Calculated properties

r²SCAN+rVV10 run on Ni5GaSe2 (No. 139), -3% equibiaxial strain in (001), other strain components zero finished: electronic density of states near the Fermi level (within about 0.2 eV) = 0.460 states/eV per atom, energy relative to the unstrained structure = 20.68 meV atom⁻¹, average in-plane stress (tensile positive) = -8.455 GPa
optB86b-vdW+SOC run on CrAu3 (No. 221) finished: electronic density of states near the Fermi level (within about 0.2 eV) = 0.488 states/eV per atom, maximum spin magnetic moment on a single atom = 3.675 μ_B, highest atom-resolved orbital moment mL in absolute value = 0.036 μ_B
r²SCAN+rVV10 run on NbAg3 (P4/nmm) finished: electronic density of states near the Fermi level (within about 0.2 eV) = 0.423 states/eV per atom
DFT-LDA run on Fe3C (P6322), -1.5% biaxial strain in the (0001) plane finished: electronic density of states near the Fermi level (within about 0.2 eV) = 0.860 states/eV per atom, degree of spin polarisation around EF = -31.70 %, maximum spin magnetic moment on a single atom = 1.649 μ_B
DFT-LDA run on Ti2Co2Al (No. 71) finished: electronic density of states near the Fermi level (within about 0.2 eV) = 0.670 states/eV per atom
rev-vdW-DF2 run on YHfNi2 (No. 123) finished: electronic density of states near the Fermi level (within about 0.2 eV) = 0.857 states/eV per atom, average electron speed at the Fermi level = 3.768 10⁵ m/s
DFT-LDA run on Y6Ga2CN (No. 123) finished: electronic density of states near the Fermi level (within about 0.2 eV) = 0.319 states/eV per atom
r2SCAN meta-GGA run on CdTaNi2 (No. 123) finished: electronic density of states near the Fermi level (within about 0.2 eV) = 0.434 states/eV per atom, average electron speed at the Fermi level = 4.618 10⁵ m/s
v2-sregTM run on RuCrP2 (Pmc21) finished: electronic density of states near the Fermi level (within about 0.2 eV) = 0.753 states/eV per atom
HSE06 hybrid DFT run on Sc3Pd2Hg (No. 123), same cell size and shape as Sc3Cu2Hg (remark: doubtful) finished: electronic density of states near the Fermi level (within about 0.2 eV) = 0.507 states/eV per atom
DFT (PBEsol) run on Au2Ag3 (No. 71), strained +5.4% in shear between [010] and [100] finished: electronic density of states near the Fermi level (within about 0.2 eV) = 0.242 states/eV per atom, energy relative to the unstrained structure = 7.505 meV atom⁻¹, shearing stress = 2.663 GPa
r2SCAN meta-GGA run on L10 NiFe, +0.75% axial strain in the [110] direction finished: electronic density of states near the Fermi level (within about 0.2 eV) = 0.607 states/eV per atom, average electron speed at the Fermi level = 5.291 10⁵ m/s, degree of spin polarisation around EF = -56.03 %, maximum spin magnetic moment on a single atom = 2.954 μ_B [experimental value: unstrained Fe0.5Ni0.5 (alloy, Fm-3m): ordered moment 2.54 μB (single crystal, for Fe, 300 K, disordered, neutron scattering)]